Calculated properties

## farringtonite Mg3(PO4)2 in P21/c
HSEsol results
calculated minimum vertical gap between the valence and conduction bands: 7.13 eV

## rock-salt SrO in Fm-3m, on the r2SCAN structure
QSGW results
calculated minimum vertical gap between the valence and conduction bands: 7.39 eV
experimental value: smallest direct gap 5.79 eV (NaCl type, single crystal, 2 K, direct gap at X point)

## KBaB₅O₉ in P2₁/c, structure relaxed at the r²SCAN level
r²SCANh results
calculated minimum vertical gap between the valence and conduction bands: 6.51 eV

## chalcopyrite magnesium silicon diphosphide in I-42d
HSE06+D3 results
calculated minimum vertical gap between the valence and conduction bands: 1.86 eV
experimental value: band gap 2.03 eV (chalcopyrite, 298 K, pseudodirect, E perpendicular to c, photoconductivity)